Crystal; Space group; Functional; Modulus of rigidity [GPa]; E-modulus [GPa]
LaNiO2(O2); P-1; r²SCAN+U; 45; 119
ScGa2RhO6; R-3m; r2SCAN; 96; 252
Mg2PdCu3; P63/mmc; r2SCAN; 33; 90
LiPt4Te4; R-3m; r²SCAN+D4; 30; 78
TlBaLaSc2Se2S4; Cc; r2SCAN; 25; 64
Sc3ZrNb2N6; Cmcm; PBEsol; 188; 457
ErNbRuOs; F-43m; r2SCAN; 86; 226
Li4B3C5; Cmm2; r2SCAN; 149; 348
Sr4ZnSi7; P3m1; r2SCAN; 38; 93
K3LiGeO4; P2_1/c; r2SCAN; 19; 49
ordered LiAs0.5P0.5; P2_1/c; r2SCAN; 24; 60
CaNiIn2; Cmcm; r2SCAN; 35; 88